Simulation summary

Ag$_4$Zn (space group C2/m, monoclinic) was studied in vdW-DF3-opt2, where its density of states within about 0.2 eV of the Fermi level equals 0.272 states/eV per atom.
Within DFT-r2SCAN, a 2D form of Sn$_2$S$_3$Se (space group C2/m, monoclinic) (1L nanosheet) is found to have an ionization potential of 6.6 eV.
The (010) surface of TiCoAs (space group Pnma, orthorhombic) (7.3-Å-thick slab) was studied in DFT-r2SCAN, where its work function equals 4.3 eV.
Within DFT-PBEsol, the point defect V$_\text{Zn}^{×}$ (site 3 of 7) in Zn$_7$S$_5$Te$_2$ (space group Cm, monoclinic) (supercell size: 28 atoms) (remark: doubtful: it relaxed to a cell whose proportions differ from the given one's by over 8%) is found to have a net spin moment of the cell of 0.685 μB and a largest spin moment on one atom of 0.129 μB.
A (001) film of TiPdP (about 11 Å thick (on the ordered crystal's own axes), with Zr for the outermost Ti) was studied in SOGGA, where its work function equals 3.5 eV.
Within DFT-r2SCAN, Sc2LiAl2 (space group P4/mbm) is found to have a calculated band gap of 0.0 eV.
Within MACE-MPA-0 (machine-learned potential), HfTi$_2$GeO$_8$ (space group Immm, orthorhombic) is found to have a volume of 11 Å³/atom.
Within DFT-PBEsol, the (110) surface of SrHN (space group Cmcm) (12.0 Å film) is found to have a calculated smallest direct gap of 1.157 eV.
Within DFT-PBEsol, the (100) surface of HfGeS (space group P4/nmm) (3.6 Å film) is found to have a work function of 4.6 eV.
Within r2SCAN+rVV10, a 2D form of NiCuS$_4$ is found to have a density of states within about 0.4 eV of the Fermi level of 0.392 states/eV per atom.
The point defect Be$_\text{Cu}$ in 3R-LaCuO$_2$ (doped with 6.25% beryllium) was studied in AM05, where its calculated widest gap near the Fermi level equals 2.361 eV and its calculated gap between filled and empty levels equals 0.000 eV.
Within r2SCAN+rVV10, MnFePt$_2$Ni$_4$ (space group C2/m, monoclinic) is found to have a density of states within about 0.4 eV of the Fermi level of 0.858 states/eV per atom, a spin polarisation near the Fermi level of -56.63 % and a largest spin moment on one atom of 3.705 μB.
Within DFT-r2SCAN, the point defect As$_\text{Se}$ in a sheet of Sn$_3$S$_4$Se$_2$ (doped with 25% arsenic) (remark: doubtful) is found to have a work function of 6.4 eV.
The point defect Ga$_\text{Si}^{×}$ in Ta$_5$Ga$_2$Si (space group Fmmm, orthorhombic) (32-atom supercell, referenced to the pure elements) was studied in AM05 (remark: doubtful: it includes the strain energy of another functional's geometry), where its formation energy equals 1.1 eV.
Within DFT-PBEsol, the (100) surface of K$_2$MgGeS$_4$ (space group I-42m, tetragonal) (11.4-Å-thick slab) is found to have a calculated smallest direct gap of 2.856 eV.
The (100) surface of U$_2$Rh$_2$In (space group P4/mbm, tetragonal) (11.3-Å-thick slab) was studied in DFT (LDA), where its magnetic moment equals 0.7 μB/atom.
CaTl$_2$I$_4$ (space group C2/m, monoclinic) was studied in SevenNet-l3i5 (machine-learned potential), where its lowest optical phonon at the zone centre (negative if imaginary) equals 22.16 cm⁻¹.
The point defect Bi$_\text{Sb}$ (4-fold site) in Sr$_2$MnRh$_4$Sb$_3$ (space group P-4m2, tetragonal) (doped with 16.7% bismuth) was studied in DFT-r2SCAN (remark: not the ground state), where its density of states within about 0.4 eV of the Fermi level equals 0.607 states/eV per atom, its spin polarisation near the Fermi level equals -5.06 %, its net spin moment of the cell equals 8.301 μB and its largest spin moment on one atom equals 4.228 μB.
The point defect Cd$_\text{Zn}$ in Cu$_4$ZnAl (space group C2/m, monoclinic) (1 of 6 replaced) was studied in DFT-HSE06 (remark: doubtful), where its density of states within about 0.4 eV of the Fermi level equals 0.215 states/eV per atom.
Al$_3$PAs$_2$ (space group C2/m, monoclinic) was studied in DFT-HSE06, where its calculated band gap equals 0.0 eV.
Within DFT-r2SCAN, the point defect Pt$_\text{Al}^{×}$ in MgPt$_2$Al (space group P4/mmm, tetragonal) (32-atom supercell, referenced to the pure elements) is found to have a formation energy of 2.1 eV.
The (010) surface of Au$_3$In$_2$Bi (space group Cmcm, orthorhombic) (11.5-Å-thick slab) was studied in DFT-HSE06, where its calculated band gap equals 0.0 eV.
Within DFT-r2SCAN, the (11-20) surface of SrCaF$_2$ (space group R-3m, rhombohedral) (12.3-Å-thick slab) is found to have a work function of 2.4 eV.
The point defect Ga$_\text{As}^{×}$ (site 1 of 4) in In$_4$Ga$_3$P$_3$As$_4$ (space group Cm, monoclinic) (42-atom supercell, referenced to the pure elements) was studied in DFT-HSE06 (remark: doubtful: it includes the strain energy of another functional's geometry), where its formation energy equals 2.6 eV.